Computed values

With HSE06@PBE, we obtain for LaLuAl2O6 (space group R32) a theoretical energy band gap of 7.01 eV.